At the PBEsol ΔSCF on r²SCAN+rVV10 geometries level, a surface O atom (bonded to Si, and to Hf of the adsorbate; 0.2 Å above the adsorbate-free surface's top heavy atom) beside the adsorbed product of the step O-H* + Hf(MeCp)2Me(OMe) → O-Hf(MeCp)2Me* + MeOH on α-cristobalite SiO2(101) with 4.9 Q³ silanols/nm² (adsorption density 0.61 nm⁻²) (remark: its lab check passed, but had no case like this; the product may have lower forms) shows a core-level O 1s binding energy (from the vacuum level of the adsorbate-free surface, calibrated to one measured line) of 536.52 eV and a core-level O 1s binding-energy shift (relative to the substrate's own line) of -1.42 eV.